DFT results

crystal	symmetry	case	theory	adsorption energy of OH by a learned potential, on a structure that it relaxed and DFT didn't [eV]	adsorption energy of OOH by a learned potential, on a structure that it relaxed and DFT didn't [eV]	adsorption energy of OH less that of OOH by a learned potential, on a structure that it relaxed and DFT didn't [eV]
intermetallic Au7CdAl2(101) surface	P21	slab: large	learned potential, on a structure that it relaxed and DFT didn't	0.56	4.14	-3.589